DFT results

At the DFT (r2SCAN) level, the niobium-barium pair (Nb_Hf–Ba_Hf) in m-hafnium oxide (most favourable atomic arrangement for each defect charge) (remark: not checked against measurements) shows a relaxation volume (charge -1, Fermi level at the valence band top) of 16.6 Å³, a relaxation volume (charge -1, Fermi level at the conduction band bottom) of 15.8 Å³, a slope of the formation energy with tensile biaxial strain in the (001) plane (charge -1, Fermi level at the valence band top) of -357 meV/% and a slope of the formation energy with tensile strain under uniaxial stress along [100] (charge -1, Fermi level at the valence band top) of -150 meV/%.
At the hybrid DFT (HSE06) level, the silicon-carbon pair (Si_C–C_Si) in 4H-silicon carbide (P63mc) (most favourable atomic arrangement for each defect charge) (remark: not checked against measurements) shows a relaxation volume (charge +1, Fermi level at the valence band top) of 3.4 Å³, a relaxation volume (charge +1, Fermi level at the conduction band bottom) of 3.8 Å³, a slope of the formation energy with tensile biaxial strain in the (001) plane (charge +1, Fermi level at the valence band top) of -81 meV/%, a slope of the formation energy with tensile strain under uniaxial stress along [100] (charge +1, Fermi level at the valence band top, minimum over orientations) of -67 meV/% and a slope of the formation energy with tensile strain under uniaxial stress along [100] (charge +1, Fermi level at the valence band top, maximum over orientations) of 37 meV/%.
According to DD-r2SCAN, the zirconium-yttrium pair (Zr_Al–Y_Al) in aluminum nitride (AlN) (most favourable atomic arrangement for each defect charge) (remark: not checked against measurements) has a relaxation volume (charge -1, Fermi level at the valence band top) of 23.1 Å³, a relaxation volume (charge -1, Fermi level at the conduction band bottom) of 16.1 Å³, a slope of the formation energy with tensile biaxial strain in the (001) plane (charge -1, Fermi level at the valence band top) of -784 meV/%, a slope of the formation energy with tensile strain under uniaxial stress along [100] (charge -1, Fermi level at the valence band top, minimum over orientations) of -290 meV/% and a slope of the formation energy with tensile strain under uniaxial stress along [100] (charge -1, Fermi level at the valence band top, maximum over orientations) of -274 meV/%.
At the DD-r2SCAN level, the tin-gold pair (Sn_Si–Au_Si) in silicon (Si) (most favourable atomic arrangement for each defect charge) (remark: the spin is unsure) shows a relaxation volume (charge +1, Fermi level at the valence band top) of 13.6 Å³, a relaxation volume (charge +1, Fermi level at the conduction band bottom) of 10.8 Å³, a slope of the formation energy with tensile biaxial strain in the (001) plane (charge +1, Fermi level at the valence band top, minimum over orientations) of -166 meV/%, a slope of the formation energy with tensile biaxial strain in the (001) plane (charge +1, Fermi level at the valence band top, maximum over orientations) of 14 meV/%, a slope of the formation energy with tensile strain under uniaxial stress along [110] (charge +1, Fermi level at the valence band top, minimum over orientations) of -130 meV/% and a slope of the formation energy with tensile strain under uniaxial stress along [110] (charge +1, Fermi level at the valence band top, maximum over orientations) of 19 meV/%.